Calculations on a neutral Co vacancy defect (Vac_Co) (site 1 of 2) in Co3 Ru1 Si8 (Fmmm, orthorhombic) (pure-element reservoirs, 24-atom supercell) with BEEF-vdW (remark: doubtful: it includes the strain energy of another functional's geometry) yield a formation energy of 1.83 eV.
Calculations on a neutral O vacancy defect (Vac_O) (4-fold site) in Li1 O2 (P21/c, monoclinic) (24-atom supercell, O-rich conditions) with HSE (remark: doubtful: it includes the strain energy of another functional's geometry) yield a formation energy of 0.41 eV.
With SOGGA, we obtain for a neutral Sn vacancy defect (Vac_Sn) (site 2 of 2) in a sheet of Hf1 Nb1 S8 Sn2 (pure-element reservoirs, 36-atom supercell) (remark: doubtful: it includes the strain energy of another functional's geometry) a formation energy of 4.07 eV.
With r2SCAN+SOC, we obtain for a neutral Al-on-Pd antisite (Al_Pd) (next to 1 Al, 6 Pd and 7 Sc) in Al1 Pd3 Sc2 (P-3m1, trigonal) (pure-element reservoirs, 48-atom supercell) (remark: doubtful: it includes the strain energy of another functional's geometry) a formation energy of 0.91 eV.
With PET-MAD-S 1.6 (machine-learned potential), we obtain for a neutral F interstitial in W3SnS7Se (P3m1) (36-atom cell, from the pure elements) (remark: doubtful: it includes the strain energy of another functional's geometry) a formation energy of 0.37 eV.
Calculations on a neutral In vacancy defect (Vac_In) (site 4 of 5) in Ag1 Ba2 In7 (P-4m2, tetragonal) (pure-element reservoirs, 30-atom supercell) with GGA-PBEsol (remark: doubtful: a label or description may not fit the structure that was computed) yield a formation energy of 0.63 eV.
With r²SCAN, we obtain for a neutral native Ti interstitial (Ti_i) in Pt3 Ti2 Zr3 (P63/mcm, hexagonal) (pure-element reservoirs, 32-atom supercell) a formation energy of 2.62 eV.
Calculations on a neutral Hf vacancy defect (Vac_Hf) in C3 Hf1 Ti2 (I4/mmm, tetragonal) (pure-element reservoirs, 30-atom supercell) with AM05 (remark: doubtful: it includes the strain energy of another functional's geometry) yield a formation energy of 9.60 eV.